rev-vdW-DF2 gives HCOOH* → HCOO* + H* on Rh(111) with 1.3 hfac ligands per nm² preadsorbed (1.57 nm² cell, hfac: hexafluoroacetylacetonate) a length of the breaking O-H bond in the transition state of 1.40 Å, a ν‡ (magnitude of the imaginary frequency, fixed slab) of 874 1/cm, a Q_ads^TS (Bader, net) of -0.23 e and a ZPE correction to the forward barrier of -0.20 eV.

r2SCAN+rVV10 on rescaled r2SCAN geometries gives a F interstitial defect in Nb2N (P-31m) (another low site, F next to 6 Nb and 8 N, 2.18 Å from the nearest ideal Nb site) (remark: not checked against measurements) an E − E_ref (no ZPE, ref. = most stable site in r2SCAN, with F adjacent to 4 Nb + 3 N) of 0.30 eV.

HSE06+D3(BJ) gives an O vacancy near the interface of amorphous Al2O3 on single-layer MoS2 (4.8 Å into the amorphous Al2O3 from interface 2, at a site bonded to 3 Al) (remark: one site in one model; one charge is only metastable; a lower structure may be missing; this method missed its lab check; includes rebonding) a vertical +1→+2 CTL above the VBM of 1L MoS2 of 1.06 eV, an E(q = +2, geometry of q = +1) − E(q = +2, relaxed geometry) of 1.99 eV and a ΔQ between the relaxed geometries of charge states +2 and +1 of 4.4 amu^½ Å.

ωB97M-V//ωB97X-D3(BJ) gives the gas-phase dissociation Sc(NH2)(OEt)2⁻ → Sc(OEt)2 + NH2⁻ (remark: not checked against measurements) a 0 K dissociation energy of 3.71 eV.

PBEsol on r2SCAN geometries predicts that migration of the Mn interstitial in Mo2C (Pbcn) (axes a < c < b) has a magnetic moment of Mn in the lowest-energy state of 0 Bohr magnetons.

ωB97X-D3(BJ) predicts that the gas-phase abstraction Mo(PhMe)2 + H → Mo(cyclo[C(CH2)CHCHCHCHCH])(PhMe) + H2 has a Hirshfeld partial charge on the Mo atom of the first product of 0.39 e, an interatomic distance for the second product's new H-H bond of 0.76 Å and a bond order (Mayer) of the H-H bond created in the second product of 1.00.

HSE06 hybrid DFT gives one N atom replacing one O atom in amorphous Ga-Zn oxide (Ga:Zn atomic ratio 5:1) (at an O site originally bonded to Ga at 1.81 Å, Ga at 1.92 Å, Zn at 2.02 Å) (remark: a learned potential made the glass; not checked against measurements, and a related check on crystals missed; one site in one model) a (-/+) defect level above the top of the valence band of 1.88 eV.

DD-PBE0 on HSE06 geometries predicts that a complex of C on the Si site and a C interstitial in 4H-SiC (4H polytype, charge -1, spin 1/2, on the quasi-cubic site of Si, about Cs symmetry, nucleus: Si with 4 C at 1.88 Å, 2.72 Å from the atom with the most spin, mean of 2 alike) has a local spin population from Voronoi analysis of 0.031 electrons.

rev-vdW-DF2 predicts that the band of the antisymmetric N-C stretch of CH3 bonded to N (mixed with the rock of CH3 bonded to N; the lower in wavenumber of 2 such; one mode per cell) at the reacting site after the step Hf(NMe2)4 → Hf(NMe2)3* + NMe2* on bare Ru(0001) (1.0 nm² cell) (remark: the product may have lower forms) has an average length of the stretching bonds of 1.470 Å.

r2SCAN meta-GGA gives a-In-Sn-Zn-O (In:Sn:Zn = 3:1:2) containing an H_i defect (145-atom sample no. 3) (remark: a learned potential made the glass; the activation energy is too high, to judge by measurements on In-Ga-Zn oxides) a percolation threshold energy for long-range hopping above the most stable site, charge state +1 of 1.20 eV.

optB88-vdW on rev-vdW-DF2 geometries predicts that an ordered monolayer of the phosphonic acid C12H27O3P (R-PO(OH)2 → RPO3* + H2, R = dodecyl) on clean Ir(111) (5.24 molecules per nm², 1 per cell) (remark: not checked against measurements; noisy by about 0.05 eV) has a surface work function prior to functionalisation of 5.77 eV.

r2SCAN+rVV10 predicts that 4-atom rhenium cluster on the (111) surface of platinum (lowest heaped or upright form) (remark: the program warned about an electronic state) has a d_min(Re-Re) in the cluster of 2.38 Å, a nearest-neighbour distance to surface Pt of 2.53 Å, a cluster net charge from Bader analysis of 1.50 e, a net spin magnetisation of the cluster by Hirshfeld partitioning of 1.7 Bohr magnetons and an adhesion energy relative to the free cluster frozen in its supported geometry (positive = bound) of 13.30 eV.

r2SCAN ΔSCF on r2SCAN+rVV10 geometries gives an Al atom (in CH3AlCl; bonded to C and Cl, and to 2 O of the surface) of the adsorbed product of the step O-H* + AlMe2Cl → O-AlMeCl* + CH4 on OH-terminated m-ZrO2(-111) (4.5 bridging OH nm⁻²) (coverage 0.75 per nm²) (remark: not checked against measurements; the product may have lower forms) an Al 2p3/2 binding energy shift relative to Al bonded to 2 C and Cl in gas-phase AlMe2Cl of -2.41 eV, an initial-state contribution to the Al 2p3/2 core-level shift relative to Al bonded to 2 C and Cl in gaseous AlMe2Cl of -1.01 eV and a ΔBE_final(Al 2p3/2) vs. gas-phase AlMe2Cl, Al with 2 C and Cl neighbours of -1.40 eV.

DD-PBE0 predicts that O interstitial in amorphous In-Zn-O (In:Zn = 1:1) (Fermi level at the conduction band minimum, against ½O2) (remark: a learned potential made the glass; not checked against measurements, and a related check on crystals missed) has a standard deviation of the defect formation energy across sites (q = 0) of 0.13 eV.

r2SCAN+rVV10 gives an O atom (in C12H10Co2O6; bonded to C, and to Hf of the surface; O-C 1.25 Å, O-surface Hf 2.14 Å) of reacted dicobalt hexacarbonyl tert-butylacetylene (rearranged) on bare m-HfO2(-111) surface (coverage 0.76 per nm²) (remark: other products may be lower) a height h above the top non-H atom of the adsorbate-free slab of 0.8 Å.

r2SCAN+rVV10 gives Ti(NMe2)4 adsorbed on hydroxylated β-Ga2O3(010), with 5.8 terminal OH and 5.8 bridging OH per nm² (coverage 0.73 per nm², reacted: TiC8H25N4 (with H from the surface, on O)) (remark: not checked against measurements; other products may be lower) an energy of reactive adsorption from the gas phase, negative for exothermic adsorption of -1.65 eV.

DFT-LDA predicts that wurtzite AlN co-doped with Mg (6.25% of cation sites) and W (2.08% of cation sites) (stress-free, one quasi-random Al44Mg3WN48 cell, lowest unconstrained path found for polarization reversal in 48 formula units) (remark: not checked against measurements) has a ferroelectric switching barrier of 78.3 meV per formula unit.

HSE06-D3(BJ)//r2SCAN+rVV10 predicts that the reaction Si2H6(g) + H* → Si2H5* + H2(g) (exchange with a surface group; the molecule's Si atom gives one of its own H atoms to the leaving group, and takes the surface's) at a surface Ge atom on H-covered Ge(110) (1.36 nm² cell) (remark: not checked against measurements) has an adsorption energy prior to reaction, negative for binding of -0.34 eV, an energy of the separated products relative to the separated reactants of -0.54 eV, a reaction energy from separated reactants to adsorbed products, before desorption of -0.58 eV and a ΔE_des of the gaseous product of 0.04 eV.

r2SCAN meta-GGA gives an O atom (bonded to 3 Ga; 3.62 Å from the defect) at an O vacancy with one H 3.4 Å away (charge +1; as H on metal; the missing O was bonded to 2 Ga and 1 Zn; the metals nearest to the vacant site are Ga at 1.7 Å, Ga at 2.0 Å, Zn at 2.1 Å, Ga at 3.3 Å and Zn at 3.4 Å) in amorphous GaZnO_x (Ga/Zn = 2/1) (remark: not checked against measurements; a learned potential made the glass; without the cell's charged background, about 0.2 eV higher per unit of positive charge; with the core hole its sign may differ) an initial-state ΔBE(O 1s) vs. the O mean in the defect-free film of 0.09 eV and a defect-induced initial-state shift in the O 1s binding energy of the same atom of 0.21 eV.

r2SCAN+rVV10 gives the reaction N-SiH2Cl* + N → N-SiHCl* + NH (hydrogen abstraction by a radical; following N-H* + SiH2Cl2 → N-SiH2Cl* + HCl; the grafted Si is bonded to one NH of the surface) on NH2/NH-terminated β-Si3N4(0001) (6.0 and 6.0 nm⁻², respectively) (1.50 nm² cell) (remark: charges from the smooth valence density) a Bader charge on the reacting Si atom in the transition state of 2.38 e, a Bader charge on the reacting H atom in the transition state of -0.06 e and a Bader charge on the reacting N atom in the transition state of -0.26 e.

HSE06 hybrid DFT predicts that a complex of a Si-on-Ga substitution and a Te-on-P substitution in GaP (in its lowest form at each charge) (remark: the pair may not be bound; not checked against measurements) has an ε(+2/0) − E_VBM at ΔV/V = -1.5% (hydrostatic) of 1.468 eV, an ε(+2/0) − E_VBM at ΔV/V = +1.5% (hydrostatic) of 1.488 eV, an Ev-referenced +2/0 charge-state transition energy at -2% biaxial strain in the (001) plane, most favourable orientation of 1.378 eV, an Ev-referenced +2/0 charge-state transition energy at +2% biaxial strain in the (001) plane, most favourable orientation of 1.354 eV, a Fermi level above EV at which the stable charge state changes between +2 and 0, for the lowest-energy defect orientation at -1% strain under uniaxial stress along [110] of 1.409 eV and a Fermi level above EV at which the stable charge state changes between +2 and 0, for the lowest-energy defect orientation at +1% strain under uniaxial stress along [110] of 1.443 eV.

r2SCAN meta-GGA predicts that an Ag-on-Si substitution in alpha-quartz SiO2 (P3221) (net spin 1 μB at charge -2 and 0 μB at charge -3, in a metastable form at charge -3) (remark: an unsure charge correction; such energies were too low in their lab check) has a vertical absorption energy for exciting an electron from the defect at charge -3 to the conduction band of 2.75 eV and a vertical emission energy for radiative hole capture at charge state -3 of 3.86 eV.

PBEsol ΔSCF on HSE06 geometries predicts that an O atom (bonded to 3 Al at 1.78 to 1.93 Å; 2.3 Å from the defect's centre; 4.3 Å into the amorphous Al2O3 from the interface) at an O vacancy (charge 0; 2.6 Å into the amorphous Al2O3 from the interface) in a stack of Al2O3 (amorphous) on Ga2O3(-201) (β phase) (remark: atoms' shifts narrowly missed their lab check; one small model of the interface; the glass has partly ordered; includes this model's interface dipole) has an O 1s core-level binding-energy shift vs. the mean line in undefected β-Ga2O3 of -0.49 eV, an initial-state part of the O 1s shift (relative to the mean line inside the β-Ga2O3 without the defect) of -1.08 eV and a final-state (screening) part of the O 1s shift (relative to the mean line inside the β-Ga2O3 without the defect) of 0.59 eV.

PBE0-D3(BJ)//ωB97X-D3(BJ) gives the bimolecular oxidative-addition reaction between Ru(CO)3(g) and HF(g) producing RuHF(CO)3(g) (remark: the same calculation in ωB97M-V missed its lab check on transition metals' reaction enthalpies) a heat of reaction ΔH at 298 K of -131.2 kJ/mol.